PET-OMat-S (machine-learned potential) predicts that InGa (Cmmm) has an alloy formation energy referenced to the I4/mmm phases of indium and gallium of 26.63 meV atom⁻¹.